1. O* on Pt_ML/Ru(0001) after O2 exposure (30 L, T = 400 K): BEEF-vdW (VASP) differential O adsorption energy at the final coverage -0.305 eV, average O adsorption energy -0.247 eV